DFT results

Within r2SCAN meta-GGA, a (111̄)-oriented surface of monoclinic Cu₂Ga₂Se₃S in C2, No. 5 (outermost layer GaSe₂, subsurface Cu, from the bulk band edges) is found to have an ionization energy of 5.11 eV.
Within r2SCAN meta-GGA, a (101)-oriented surface of orthorhombic LiMgAsO₄ in Pnma, No. 62 (outermost layer a half layer of Li, subsurface 2 O, from the bulk band edges) is found to have an ionization energy of 6.54 eV.
A (100)-oriented surface of orthorhombic LaScO₃ (outermost layer 2 O, subsurface LaO, from the bulk band edges) was studied in r2SCAN meta-GGA, where its ionization energy equals 6.20 eV.
A (001)-oriented surface of triclinic Ba₂ZnB₆O₁₂ in P1̄, No. 2 (outermost layer Zn, subsurface O, from the bulk band edges) was studied in HSE06 hybrid DFT, where its ionization energy equals 6.82 eV.
Within HSE06 hybrid DFT, a (331)-oriented surface of fluorite-type CoF₂ (outermost layer a half layer of F, subsurface a half layer of Co, a half layer of F and F, from the bulk band edges) is found to have an ionization energy of 7.77 eV.
Within r2SCAN meta-GGA, the (100) surface of Cd4OS3 in Pmn21 (ending in Cd2OS over Cd, from the bulk band edges) is found to have an ionization energy of 5.91 eV.
A (010)-oriented surface of orthorhombic Sr₂SnS₄ in Ama2, No. 40 (outermost layer a half layer of Sr, subsurface S, from the bulk band edges) was studied in r2SCAN+rVV10, where its ionization energy equals 4.99 eV.
A (010)-oriented surface of marcasite FeS₂ in Pnnm, No. 58 (outermost layer S, subsurface Fe, from the bulk band edges) was studied in HSE06 hybrid DFT, where its ionization energy equals 5.53 eV.
Within r2SCAN meta-GGA, the (110) surface of AgPdRhO4 in Imma (ending in 2 O over PdRh, from the bulk band edges) is found to have an ionization energy of 5.59 eV.
Within HSE06 hybrid DFT, the (20-1) surface of KCu2(SO4)2(OH)2 in C2/m (ending in O over SO and H, from the bulk band edges) is found to have an ionization energy of 9.74 eV.
A (010)-oriented surface of monoclinic P₂Te₂O₉ in Cc, No. 9 (outermost layer O, subsurface Te, from the bulk band edges) was studied in HSE06 hybrid DFT, where its ionization energy equals 9.00 eV.
A (011)-oriented surface of orthorhombic BaO₃ in Aea2, No. 41 (outermost layer a half layer of O, subsurface a half layer of Ba and O, from the bulk band edges) was studied in r2SCAN meta-GGA, where its ionization energy equals 4.15 eV.
A (001)-oriented surface of orthorhombic In₄AsP₃ in Amm2, No. 38 (outermost layer a half layer of In, subsurface AsP, from the bulk band edges) was studied in HSE06 hybrid DFT, where its ionization energy equals 4.96 eV.
The (0001) surface of MgHfO3 in R-3 (ending in Mg over 3 O, from the bulk band edges) was studied in HSE06 hybrid DFT, where its ionization energy equals 6.78 eV.
A (001)-oriented surface of monoclinic C₅H₁₀ErNO₈ in P2₁, No. 4 (outermost layer HO (out of CHO), subsurface H, C (out of CHO) and H, from the bulk band edges) was studied in HSE06 hybrid DFT (remark: 4f levels left out), where its ionization energy equals 7.81 eV.
Within HSE06 hybrid DFT, a (101)-oriented surface of Ruddlesden–Popper Sr₂FeO₃F (outermost layer a half layer of Fe₂O₂, subsurface OF, from the bulk band edges) is found to have an ionization energy of 5.14 eV.